Computed values

Task: estimate the PBEsol+DMFT at 600 K, paramagnetic result for LiBa3RuNb4O15 in Cm.
Answer: m*/m_band (DMFT) 2.55, DMFT-calculated electronic heat capacity coefficient per f.u. 23.6 mJ/(mol K²), maximum DMFT instantaneous local moment √⟨m_z²⟩ 1.49 Bohr magnetons, largest screened local moment along one axis from paramagnetic DMFT 0.77 Bohr magnetons and E_g (DMFT, paramagnetic) 0.0 eV

Task: estimate the PBEsol+DMFT at 600 K, paramagnetic result for tetragonal tungsten bronze Sr₃Nb₅O₁₅.
Answer: m*/m_band (DMFT) 1.10, DMFT-calculated electronic heat capacity coefficient per f.u. 9.1 mJ/(mol K²), maximum DMFT instantaneous local moment √⟨m_z²⟩ 1.37 Bohr magnetons, largest screened local moment along one axis from paramagnetic DMFT 0.08 Bohr magnetons and E_g (DMFT, paramagnetic) 0.0 eV

Task: estimate the PBEsol+DMFT at 600 K with a fixed double counting, paramagnetic result for Cu3 S5 Ti2 Tl1 in No. 63 (double counting: fixed, bands: pbesol, kelvin: 600).
Answer: m*/m_band (DMFT) 2.08, DMFT-calculated electronic heat capacity coefficient per f.u. 59.3 mJ/(mol K²), largest screened local moment along one axis from paramagnetic DMFT 0.86 Bohr magnetons and maximum DMFT instantaneous local moment √⟨m_z²⟩ 1.62 Bohr magnetons

Task: estimate the PBEsol+DMFT at 600 K, paramagnetic result for N5 Ti6 in No. 12.
Answer: m*/m_band (DMFT) 1.18, DMFT-calculated electronic heat capacity coefficient per f.u. 16.8 mJ/(mol K²), instantaneous local moment (DFT+DMFT) 1.48 Bohr magnetons, long-time local moment from DMFT 0.07 Bohr magnetons and E_g (DMFT, paramagnetic) 0.0 eV

Q: What does r2SCAN+DMFT at 600 K with no U on the anions, paramagnetic give for CuNiO3 in R-3 (double counting: following, bands: r2scan, kelvin: 600) (remark: with its metals' d counts shifted unequally)?
A: The m*/m_band (DMFT) is 1.08 and the DMFT-calculated electronic heat capacity coefficient per f.u. is 8.5 mJ/(mol K²).

Task: estimate the PBEsol+DMFT at 600 K with a fixed double counting, paramagnetic result for Ca2 La4 N6 Ni3 in No. 107.
Answer: m*/m_band (DMFT) 1.92, DMFT-calculated electronic heat capacity coefficient per f.u. 46.2 mJ/(mol K²) and largest screened local moment along one axis from paramagnetic DMFT 0.52 Bohr magnetons

Task: estimate the PBEsol+DMFT at 600 K, paramagnetic result for Lu1 N2 V1 in No. 166.
Answer: m*/m_band (DMFT) 2.07, DMFT-calculated electronic heat capacity coefficient per f.u. 11.0 mJ/(mol K²), maximum DMFT instantaneous local moment √⟨m_z²⟩ 1.90 Bohr magnetons, largest screened local moment along one axis from paramagnetic DMFT 0.87 Bohr magnetons and E_g (DMFT, paramagnetic) 0.0 eV

Q: What does PBEsol+DMFT at 600 K, paramagnetic give for Ba2 La1 Nb5 O15 in No. 127?
A: The m*/m_band (DMFT) is 1.15, the DMFT-calculated electronic heat capacity coefficient per f.u. is 13.2 mJ/(mol K²), the maximum DMFT instantaneous local moment √⟨m_z²⟩ is 1.40 Bohr magnetons, the largest screened local moment along one axis from paramagnetic DMFT is 0.12 Bohr magnetons and the E_g (DMFT, paramagnetic) is 0.0 eV.

Q: What does PBEsol+DMFT at 600 K, paramagnetic give for K2NiF4-type Ba₂RuO₄?
A: The m*/m_band (DMFT) is 2.72, the DMFT-calculated electronic heat capacity coefficient per f.u. is 26.8 mJ/(mol K²), the maximum DMFT instantaneous local moment √⟨m_z²⟩ is 1.88 Bohr magnetons, the largest screened local moment along one axis from paramagnetic DMFT is 1.27 Bohr magnetons and the paramagnetic DFT+DMFT gap is 0.0 eV.

Q: What does r2SCAN+DMFT at 600 K, paramagnetic give for Ba3 Nb16 O23 in No. 65?
A: The m*/m_band (DMFT) is 1.09, the instantaneous local moment (DFT+DMFT) is 1.54 Bohr magnetons, the long-time local moment from DMFT is 0.08 Bohr magnetons and the E_g (DMFT, paramagnetic) is 0.0 eV.

Q: What does PBEsol+DMFT at 600 K, paramagnetic give for La1 N2 Ti1 in No. 129?
A: The m*/m_band (DMFT) is 1.05, the DMFT-calculated electronic heat capacity coefficient per f.u. is 2.7 mJ/(mol K²), the maximum DMFT instantaneous local moment √⟨m_z²⟩ is 1.35 Bohr magnetons, the largest screened local moment along one axis from paramagnetic DMFT is 0.08 Bohr magnetons and the E_g (DMFT, paramagnetic) is 0.0 eV.

Task: estimate the PBEsol+DMFT at 600 K with a fixed double counting, paramagnetic result for Fe2Pd3CuAl6 in P-3m1 (double counting: fixed, bands: pbesol, kelvin: 600).
Answer: m*/m_band (DMFT) 3.15, DMFT-calculated electronic heat capacity coefficient per f.u. 68.6 mJ/(mol K²), largest screened local moment along one axis from paramagnetic DMFT 1.18 Bohr magnetons and maximum DMFT instantaneous local moment √⟨m_z²⟩ 1.90 Bohr magnetons

Q: What does PBEsol+DMFT at 600 K, paramagnetic give for Li1 Nb2 O4 in No. 58?
A: The m*/m_band (DMFT) is 1.19, the DMFT-calculated electronic heat capacity coefficient per f.u. is 10.7 mJ/(mol K²), the maximum DMFT instantaneous local moment √⟨m_z²⟩ is 1.52 Bohr magnetons, the largest screened local moment along one axis from paramagnetic DMFT is 0.20 Bohr magnetons and the E_g (DMFT, paramagnetic) is 0.0 eV.

Task: estimate the PBEsol+DMFT at 600 K, paramagnetic result for Sr2TiVN4 in P4mm.
Answer: m*/m_band (DMFT) 3.55, DMFT-calculated electronic heat capacity coefficient per f.u. 29.0 mJ/(mol K²), maximum DMFT instantaneous local moment √⟨m_z²⟩ 1.69 Bohr magnetons, largest screened local moment along one axis from paramagnetic DMFT 0.81 Bohr magnetons and E_g (DMFT, paramagnetic) 0.0 eV

Task: estimate the PBEsol+DMFT at 600 K, paramagnetic result for O11 Sr4 Ti4 in No. 38.
Answer: m*/m_band (DMFT) 1.23, DMFT-calculated electronic heat capacity coefficient per f.u. 26.6 mJ/(mol K²), instantaneous local moment (DFT+DMFT) 1.28 Bohr magnetons, long-time local moment from DMFT 0.19 Bohr magnetons and E_g (DMFT, paramagnetic) 0.0 eV

Q: What does r2SCAN+DMFT at 600 K with a fixed double counting, paramagnetic give for NiPd11Tl4H3 in P4mm?
A: The m*/m_band (DMFT) is 1.20, the DMFT-calculated electronic heat capacity coefficient per f.u. is 9.4 mJ/(mol K²), the maximum DMFT instantaneous local moment √⟨m_z²⟩ is 0.96 Bohr magnetons and the largest screened local moment along one axis from paramagnetic DMFT is 0.16 Bohr magnetons.

Q: What does PBEsol+DMFT at 600 K, paramagnetic give for Ba1 Mo1 O3 in No. 201?
A: The m*/m_band (DMFT) is 1.49, the DMFT-calculated electronic heat capacity coefficient per f.u. is 15.0 mJ/(mol K²), the maximum DMFT instantaneous local moment √⟨m_z²⟩ is 1.65 Bohr magnetons, the largest screened local moment along one axis from paramagnetic DMFT is 0.44 Bohr magnetons and the E_g (DMFT, paramagnetic) is 0.0 eV.